## A15 trichromium silicide, -3.6% biaxial strain in the (001) plane, other dimensions held
PET-OMat-S (machine-learned potential) results
E_strain: 61.85 meV/atom
half-trace of the in-plane stress tensor (compression negative): -26.24 GPa

## CuNi5B6 in Cm
r2SCAN meta-GGA results
average volume per atom: 8.8 A^3/atom

## CaMgPCl in R-3m, rhombohedral
rVV10 results
elastic-constant Debye temperature TD: 358.4 K

## Co5NiPt3 in P31m
HSE06 hybrid DFT results
average volume per atom: 13.5 A^3/atom

## Ti2Pt2S6TeSe in Cm, monoclinic
r²SCAN+D3(BJ) results
mass per unit volume: 5.998 g cm⁻³
average nearest-neighbour interatomic distance: 2.384 Å
lattice parameter a: 11.76 Å
unit cell dimension b: 7.053 Å
c-axis lattice parameter: 8.020 Å
β (conventional cell): 132.6 degrees

## cuprite dicopper oxide, +2.25% uniaxial strain along [111], other dimensions held
HSE12s results
calculated minimum direct band gap: 2.205 eV
experiment: unstrained Cu2O (Pn-3m): band gap 2.0 eV (bulk)

## Sc3Li2Zn in P4/mmm
r2SCAN meta-GGA results
lowest zone-center optical phonon frequency (negative if imaginary): 89.48 1/cm

## Mo6SnPt in Pm-3, cubic
DFT-LDA results
alloy formation enthalpy from the Pm-3n parent compounds Mo3Sn and Mo3Pt: -6.244 meV/atom

## Sc2HfN in Immm, orthorhombic
BEEF-vdW results
calculated energy gap: 0.00 eV

## H2AlI5 in P1
SG4 results
average high-frequency dielectric constant: 3.315
n_avg (long-wavelength limit, mean over directions): 1.821

## TiNb3C2N2 in P4/mmm, tetragonal
HSE06 hybrid DFT results
calculated energy gap: 0.00 eV

## Cd2Zn3Se2Te3 in R3m
PBEsol+U results
average volume per atom: 27.8 A^3/atom

## Sr2Ag2Al in Immm, orthorhombic
HSE06 hybrid DFT results
formation energy from the elements: -0.27 eV per atom

## Ba3PtAu2Sb3 in R32, rhombohedral
HSE06 hybrid DFT results
formation energy from the elements: -1.06 eV per atom

## Al4SnSiSe2 in I-4, tetragonal
r2SCAN meta-GGA results
calculated energy gap: 1.19 eV

## MgZn3Se2Te2 in Pm
HSE06 hybrid DFT results
mass per unit volume: 4.881 g cm⁻³
average nearest-neighbour interatomic distance: 2.531 Å
lattice parameter a: 7.331 Å
unit cell dimension b: 4.242 Å
c-axis lattice parameter: 7.359 Å
β (conventional cell): 109.6 degrees

## Ta3Rh in Fm-3m
HSEsol results
average volume per atom: 16.3 A^3/atom

## Sr3CaO4 in Cmmm, orthorhombic
TASK results
calculated energy gap: 4.87 eV

## Cd5STe3Se in P1, triclinic
PET-OMAD-S (machine-learned potential) results
average volume per atom: 30.8 A^3/atom

## Mg2AgInSe4 in I-42m, tetragonal, +1.5% biaxial strain in the (100) plane
PET-OMat-S (machine-learned potential) results
remark: without LO-TO splitting
top zone-centre optical mode: 264 1/cm

## Ag2HgPbS2Te2 in Fmm2, orthorhombic
r2SCAN meta-GGA results
formation energy from the elements: -0.15 eV per atom

## InGa2Al3As4Sb2 in Cm, monoclinic, +3% uniaxial strain along [100]
r2SCAN meta-GGA results
lowest zone-center optical phonon frequency (negative if imaginary): 47.30 1/cm

## scheelite-type barium molybdate(VI) in I4_1/a, tetragonal
HSE06@PBE results
calculated minimum direct band gap: 5.885 eV
experiment: optical gap 4.47 eV (scheelite, powder, ball-milled 30 min at 850 rpm, crystallite size 27 nm, UV-Vis absorption)

## Hg3ZnSeTe3 in Pmm2, orthorhombic, +2.4% biaxial strain in the (001) plane, other dimensions held
r2SCAN meta-GGA results
lowest zone-center optical phonon frequency (negative if imaginary): 20.63 1/cm